DFT results

TiS₂, ultrathin sheet, untwisted bilayer, S over a subsurface S site of the other layer by vdW-DF-cx → binding energy per unit area between the two layers 0.423 J m-2
GaTe, ultrathin sheet, 180°-twisted bilayer, Te-on-Ga stacking by PBE+D3(BJ) → binding energy per unit area between the two layers 0.303 J m-2
Sb₂SeTe₂, ultrathin sheet, two monolayers stacked with a 180° twist, selenium above deeper-lying tellurium by PBE+D3(BJ) → binding energy per unit area between the two layers 0.416 J m-2
Bi₂SeTe₂, ultrathin sheet, double layer, interlayer rotation 180°, Te–Te eclipsed across the interface by r²SCAN+D3(BJ) → binding energy per unit area between the two layers 0.307 J m-2
CdBr₂, ultrathin sheet, untwisted bilayer, Br over a subsurface Br site of the other layer by DFT (LDA) → binding energy per unit area between the two layers 0.118 J m-2
InSe, ultrathin sheet, 180°-twisted bilayer, Se-on-In stacking by PBE+D3(BJ) → binding energy per unit area between the two layers 0.288 J m-2
WS2, sheet, two layers, turned 180°, S over W by PET-OMAD-S+D3(BJ) (machine-learned potential) → binding energy per unit area between the two layers 0.873 J m-2
WSTe, ultrathin sheet, 180°-twisted bilayer, S-on-Te stacking by DFT (LDA) → binding energy per unit area between the two layers 0.097 J m-2
InTe, sheet, two layers, parallel, Te over In by DFT (LDA) → binding energy per unit area between the two layers 0.175 J m-2
Sb2Te3, sheet, two layers, parallel, Te over Sb by PBE+D3(BJ) → binding energy per unit area between the two layers 0.398 J m-2
GaSe, ultrathin sheet, double layer, interlayer rotation 180°, Se–Se eclipsed across the interface by r²SCAN+D3(BJ) → binding energy per unit area between the two layers 0.167 J m-2
C, ultrathin sheet, bilayer, parallel stacking, C over C by DFT (LDA) → binding energy per unit area between the two layers 0.090 J m-2
MoSe2, sheet, two layers, turned 180°, Se over a hollow by DFT (LDA) → binding energy per unit area between the two layers 0.163 J m-2
SnSSe, ultrathin sheet, bilayer, parallel stacking, S over Se by r²SCAN+D3(BJ) → binding energy per unit area between the two layers 0.168 J m-2
WSSe, ultrathin sheet, two monolayers stacked with a 180° twist, sulfur over hollow sites by MACE-MPA-0+D3(BJ) (machine-learned potential) → binding energy per unit area between the two layers 0.546 J m-2
BiSbSe₃, ultrathin sheet, 180°-twisted bilayer, Se-on-Sb stacking by PBE+D3(BJ) → binding energy per unit area between the two layers 0.382 J m-2